First-principles data

Crystal	Case	Theory	Remark	Result
clean (0001)-oriented α-Al₂O₃ surface	surface Al atom (bonded to 3 O, and to C of the adsorbate; 0.3 Å above the adsorbate-free surface's top heavy atom) beside reacted CF2 (split into CF (on Al and O) and F (on Al)), surface coverage 0.73 nm⁻²	HSE06 ΔSCF on r²SCAN+rVV10 geometries	its lab check passed, but had no case like this; other products may be lower	binding energy offset of the aluminum 2p3/2 photoemission peak from the substrate's own peak 0.34 eV
RuAl(110) (clean surface)	surface Al atom (bonded to 6 Ru and 4 Al, and to W of the adsorbate; 0.1 Å below the adsorbate-free surface's top heavy atom) beside reacted W(CO)6 (split into C4O4W (on Al and Ru) and 2 × CO (on Ru)), surface coverage 1.00 nm⁻²	RPBE ΔSCF on r²SCAN+rVV10 geometries	its lab check passed, but had no case like this; other products may be lower	binding energy offset of the aluminum 2p3/2 photoemission peak from the substrate's own peak 0.19 eV
NH₂/H-terminated AlN(10-10) (one NH₂ on each top-layer Al, one H on each top-layer N)	Al atom (in C3H9AlNO; bonded to O and N, and to 2 N of the surface) of the adsorbed product of the step N-AlMe(OiPr)* + NH3 → N-Al(NH2)(OiPr)* + CH4 (earlier: AlMe2(OiPr) monomer binds at N-H and loses Me as CH4), surface coverage 1.08 nm⁻²	r²SCAN ΔSCF on r²SCAN+rVV10 geometries	not checked against measurements; the product may have lower forms	ΔE_b(Al 2p3/2) relative to the Al site with bonds to O and 2 C in an isolated Me2Al(OiPr) molecule -1.73 eV; initial-state part of the Al 2p3/2 shift (relative to Al bonded to O and 2 C in gaseous AlMe2(OiPr)) -0.43 eV; final-state (screening) part of the Al 2p3/2 shift (relative to Al bonded to O and 2 C in gaseous AlMe2(OiPr)) -1.30 eV
NiAl(110) (clean surface)	surface Al atom (bonded to 6 Ni and 2 Al, and to 2 O of the adsorbate; 0.3 Å above the adsorbate-free surface's top heavy atom) beside reacted O3 (split into 3 × O (on Al and Ni)), surface coverage 1.08 nm⁻²	r²SCAN ΔSCF on r²SCAN+rVV10 geometries	its lab check passed, but had no case like this; other products may be lower	binding energy offset of the aluminum 2p3/2 photoemission peak from the substrate's own peak 0.64 eV; Al 2p3/2 initial-state shift vs. the substrate line 0.25 eV; final-state term of ΔE_B(Al 2p3/2) relative to the substrate peak 0.39 eV